## Ca3ZrPd4 [P4/mmm]
HSE06 results
density of states within about 0.2 eV of the Fermi energy: 0.441 states/eV per atom